First-principles data

Compound, Space group, System, Method, Remark, Result, lab value
MgHgCu8P4, C2/m, -, PET-OMAD-S (machine-learned potential), -, shear modulus (Hill average) 26.08 GPa; Young's modulus (Hill average) 70.18 GPa; highest zone-centre vibration of the computed cell 395.6 cm⁻¹; Poisson's ratio (Hill average) 0.346; longitudinal speed of sound in a polycrystal 3.928 km/s; transverse speed of sound in a polycrystal 1.907 km/s, -
ZrTi6Ge4, R-3m, "(0001) surface, 21.1 Å film", HSE06, -, density of states within about 0.2 eV of the Fermi level 0.708 states/eV per atom, -
AlInGe2O7, Imma, -, TPSS, doubtful: it includes the strain energy of another functional's geometry, energy of mixing from In2Ge2O7 and Al2Ge2O7 in the Fd-3m structure -5.902 meV/atom, -
Zr3Nb2Ge3, P6_3/mcm, "In_Ge, 1 in 12", PET-MAD-S 1.6 (machine-learned potential), -, substitution energy 1.53 eV, -
GdGa3O6, C2/m, -, HSE06, -, net moment 0.70 μB per atom, -
(010) anti-PbCl2-type dirubidium telluride surface, -, 11.0 Å film, r²SCAN+D3(BJ)-ATM, -, ionization potential 3.35 eV, Rb2Te (phase not stated): ionisation energy 3.7 eV (photoemission threshold)
(10-10) Fe6SiGe2 surface, P-62m, 22.3 Å film, r2SCAN, -, density of states within about 0.2 eV of the Fermi level 0.450 states/eV per atom; spin polarisation near the Fermi level -51.12 %; largest spin moment on one atom 2.880 μB, -
ZnAl, P4/mmm, "Cu_Zn, 1 in 16", PET-OMat-S (machine-learned potential), -, substitution energy -0.21 eV, -
(11-20) ZrCuGa surface, P-6m2, 8.3 Å film, LDA, doubtful: it includes the strain energy of another functional's geometry, surface energy 2.35 J/m², -
FeCo3B4, Pm, "Cu_Co (site 3 of 3), 8.33% Cu", MS-B86bl, -, density of states within about 0.4 eV of the Fermi level 0.387 states/eV per atom; spin polarisation near the Fermi level -15.85 %; net spin moment of the cell 3.384 μB; largest spin moment on one atom 1.275 μB, -
CaTiSb2, R3m, -, PET-OMat-S (machine-learned potential), -, volume 26.9 Å³ per atom, -
PdAg8, I4/mmm, -, r2SCAN, -, energy of formation -0.04 eV per atom, -
PbCl2F, I4/mmm, -, MGGAC, -, hole mass (harmonic mean over directions) 0.586 m_e, -
CaZr4Zn5, P4/mmm, -, PBEsol, -, lowest optical phonon at the zone centre (negative if imaginary) 53.02 cm⁻¹, -
InGaSe3, Cc, -, HSE06, -, volume 27.8 Å³ per atom, -
alpha-MgCl2, R-3m, "sheet, 4 layers", HLE16, -, ionization potential 10.04 eV, -
Rh3CuAl2, P4/mmm, "Ga_Al, 1 in 8", HSE12s, -, density of states within about 0.4 eV of the Fermi level 0.321 states/eV per atom, -
(001) ferrous dititanate surface, Cmcm, 10.0 Å film, HSE06, -, surface energy 1.08 J/m², -
Ca3Pt7Zn2, C2/m, "Cd_Zn, 1 in 6", HSE12, -, density of states within about 0.4 eV of the Fermi level 0.352 states/eV per atom, -
Cu2CdSiS4, Pmn2_1, "As_Cu, 1 in 8", r²SCAN+rVV10, -, substitution energy 2.85 eV, -
Cd3S2Te, C2/c, -, r2SCAN, -, energy of formation -0.57 eV per atom, -
Sr2RuNbO6, Fm-3m, "Ni_Ru, 1 in 4", HSE06, -, net spin moment of the cell 6 μB; largest spin moment on one atom 1.705 μB, -
Heusler DyPd2Sn, -, "In_Sn, 1 in 8", PBEsol, "doubtful: the cells may be in different spin or electronic states, so their differences needn't come from the stated change", substitution energy -0.09 eV, -
ZrNi4Cu, F-43m, "Cu_Zr (q = 0), 24-atom cell", BLYP, -, density of states within about 0.4 eV of the Fermi level 0.900 states/eV per atom, -